gas-phase dissociative electron attachment e⁻ + V(vinyl)Cl3 → V(vinyl)Cl2⁻ (rearranged) + Cl; ωB97M-V//ωB97X-D3(BJ) (remark: not checked against measurements; unsure, as CCSD(T) disagrees); 0 K thermochemical threshold energy: 0.73 eV
bare Mo(110) surface, reaction [C4H9O3P]H* + MoCl5 → [C4H9O3P]MoCl4* + HCl at a full inhibitor layer of butylphosphonic acid (bound by BuPO3H2 → PC4H10O3* + ½ H2; 5.9 per nm²), 1.54 nm² supercell, gas pressure 10 Pa; transition-state theory on r²SCAN+rVV10 (remark: not checked against measurements; each molecule is taken to wait as the bound ion; from a constrained structure, not a true saddle; the adsorbed precursor is ionized, so this holds only at about one per cell; with estimated vibrations); Arrhenius activation energy E$_a$ with the adsorbed state as initial state, T = 400 °C: 4.91 eV; log10(A / s⁻¹) for the reaction from the adsorbed state at 400 °C: 12.0; log10 of the first-order rate constant for reaction of the adsorbed species, in s⁻¹, at 400 °C: -24.8
alpha-quartz silica (P3$_2$21, trigonal), copper–boron complex (Cu$_\text{i}$–B$_\text{Si}$), charge -1, spin 1/2, about C2 symmetry, nucleus: O with 2 Si at 1.60 to 1.71 Å, 2.57 Å from the atom with the most spin, mean of 2 alike; HSE06 (remark: this charge is never the stable one); smallest-magnitude principal value of the ¹⁷O hyperfine tensor: -92.6 MHz; intermediate-magnitude principal value of the ¹⁷O hyperfine tensor: -93.6 MHz; largest-magnitude principal value of the ¹⁷O hyperfine tensor: -165 MHz; core spin-polarisation contribution to A$_{iso}$(¹⁷O): 18.6 MHz
the reaction (CH3)2NNH2* → N(CH3)2* + NH2* on Rh(111) precovered with 6.0 N per nm², 1.01 nm² cell; optB88-vdW//rev-vdW-DF2 (remark: the same calculation in rev-vdW-DF2 missed its lab check on clean surfaces' barriers; the layer has a lower arrangement that the search missed; the layer rearranges into a higher form than its reference, and a lower one may exist; any barrier to entering the layer is left out); transition-state energy relative to the gas-phase reactant: -1.10 eV
TiO$_2$:Ge (rutile, 1 Ge_Ti in 8 f.u.), pseudomorphic (110) film on MoO$_2$, Cm symmetry, referred to the ideal rutile axes with a ≤ b; PBEsol (remark: the same calculation in r2SCAN+rVV10 missed its lab check; for one orientation of the dopants; the cell is polar, so this may be a frozen ferroelectric's response; r2SCAN+rVV10 missed a lab check of how strain shifts anatase's soft mode; undoped rutile TiO2 comes out much too soft); a-axis soft-mode frequency: 127 cm⁻¹; soft-mode frequency ω$_s$ in the b direction: 127 cm⁻¹; soft-mode frequency along the c axis: 143 cm⁻¹; relative weight of the soft mode in the phonon part of the permittivity (E ∥ a): 0.12; fraction of the b-axis ionic permittivity due to the soft mode: 0.12; relative weight of the soft mode in the phonon part of the permittivity (E ∥ c): 0.24
amorphous Al2O3 with 7.2 OH per nm², reaction [C6H13S]* + MoO2Cl2 → Cl* + [C6H13S]MoO2Cl at a full inhibitor layer of hexanethiol (bound by HexSH + OH* → C6H13S* + H2O; 4.5 per nm²), 1.11 nm² cell, gas at 10 Pa; transition-state theory on optB88-vdW//r²SCAN+rVV10 (remark: not checked against measurements; from a constrained structure, not a true saddle; one patch of a glass that a learned potential made; the separated products may be too high; the slab has a lower form; with estimated vibrations); log10 of the site-normalized net reaction rate in s⁻¹ at 250 °C, with competing channels neglected: 0.2; log10 of the site-normalized net reaction rate in s⁻¹ at 400 °C, with competing channels neglected: 0.1; log10 of the site-normalized net reaction rate in s⁻¹ at 550 °C, with competing channels neglected: 0.1
bare Ir(111), Mo atom (bonded to O and 4 Cl, and to 2 Ir of the surface) of intact adsorbed MoOCl4, coverage 0.98 per nm²; r²SCAN ΔSCF on r²SCAN+rVV10 geometries (remark: not checked against measurements; partly dissociated, with a bond stretched by over 18%; at best metastable, as a reacted form is lower; less sure for a transition metal in a compound); shift in molybdenum 3d5/2 binding energy, after addition of the substrate's work function before adsorption, from that of molybdenum bonded to O and 4 Cl in MoOCl$_4$ vapour: -5.15 eV; initial-state part of the Mo 3d5/2 shift (relative to Mo bonded to O and 4 Cl in gaseous MoOCl4, after adding the adsorbate-free surface's work function): -1.63 eV; final-state (screening) part of the Mo 3d5/2 shift (relative to Mo bonded to O and 4 Cl in gaseous MoOCl4, after adding the adsorbate-free surface's work function): -3.52 eV
amorphous Si$_3$N$_4$ surface with 4.3 NH$_2$ and 4.3 NH groups per nm², surface N atom (bonded to 2 H and Si, and to Si of the adsorbate; 0.9 Å below the adsorbate-free surface's top heavy atom) beside intact adsorbed SiH2Cl2, coverage 0.86 × 10¹⁴ cm⁻²; r²SCAN ΔSCF on r²SCAN+rVV10 geometries (remark: its lab check passed, but had no case like this; one small patch, and a learned potential made the glass; the surface is metastable, as it has a lower form); N 1s binding energy (referenced to the vacuum level of the adsorbate-free surface, calibrated to one measured line): 403.31 eV; E$_B$(N 1s) − E$_B$(substrate N 1s): 2.29 eV; initial-state contribution to the N 1s core-level shift relative to the substrate peak: 1.73 eV; relaxation contribution to the N 1s chemical shift with respect to the substrate peak: 0.56 eV
H-covered Si(001)-2×1, band of the Si-H stretch of SiH2 bonded to two Si (the higher in wavenumber of 2 such; one mode per cell) at the reacting site before the step H* + H* → H2(g) (with both atoms from the first of two neighbouring top atoms that aren't dimerised (SiH-H and GeH-H); each site atom also has an outer H), 2.4 nm² cell; r²SCAN+rVV10; harmonic vibrational frequency: 2199 cm⁻¹; 0→1 transition wavenumber (Morse oscillator estimate): 2120 cm⁻¹; harmonic frequency ω of the deuterated analog (D for H): 1584 cm⁻¹
SF$_6$/a-InGaZnO$_4$ with 6.9 surface OH groups per nm², molecular adsorption, coverage 0.86 nm⁻²; r²SCAN+rVV10 (remark: one small patch, and a learned potential made the glass; the surface is metastable, as it has a lower form); minimum nonbonded F(ads)···Ga(surf) distance: 2.88 Å; largest change in sulfur-fluorine bond length on adsorption: -0.012 Å
an isolated pair of neutral Mo and Ir atoms, lowest electronic state found, spin-unrestricted; scalar-relativistic r²SCAN; mean-square total spin ⟨S²⟩ at a distance of 1.4 Å: 3.76; mean-square total spin ⟨S²⟩ at a distance of 1.5 Å: 3.76; mean-square total spin ⟨S²⟩ at a distance of 1.6 Å: 3.77; mean-square total spin ⟨S²⟩ at a distance of 1.8 Å: 3.78; mean-square total spin ⟨S²⟩ at a distance of 2 Å: 3.81
CH3 adsorbed on Al-terminated Al3Ti(110); RPBE//rev-vdW-DF2 (remark: the same calculation in rev-vdW-DF2 missed its lab check on binding energies); free energy of adsorption with harmonic vibrational contributions at 200 °C and 10 Pa: -0.48 eV; free energy of adsorption with harmonic vibrational contributions at 300 °C and 10 Pa: -0.26 eV; free energy of adsorption with harmonic vibrational contributions at 400 °C and 10 Pa: -0.05 eV
substrate-free 1L h-BN with one adsorbed K atom; r²SCAN+rVV10 (remark: not checked against measurements); ΔH$_f$(q = 0) vs bcc K: 0.73 eV
lone ruthenium atom on a free-standing one-layer 1T-HfSe$_2$ membrane with one missing Se atom in the top face, landing site when arriving from above, periodic 47-atom sheet; HSE06+rVV10 on r²SCAN+rVV10 geometries; highest occupied level relative to vacuum on the atom side: -6.03 eV; LUMO level, with the atom-side vacuum level as zero: -4.72 eV
gaseous Ru(O2CH), name: (formato)ruthenium; ωB97M-V//ωB97X-D3(BJ); E(cation, optimized) − E(cation, neutral geometry): -0.47 eV
amorphous In-Ga-Zn oxide (In:Ga:Zn = 2:2:1), O atom (bonded to 1 In and 2 Zn; 3.98 Å from the defect) at interstitial H (charge -1; as H on metal; nearest metals Zn at 1.6 Å, In at 2.0 Å, In at 3.3 Å, Ga at 3.4 Å and In at 3.6 Å); r2SCAN (remark: such values missed their lab check; a learned potential made the glass; usually not the lowest form at this charge; includes a lasting rearrangement of the glass); ¹⁷O quadrupole coupling constant (C_Q): 4.82 MHz; quadrupolar asymmetry parameter η$_Q$: 0.26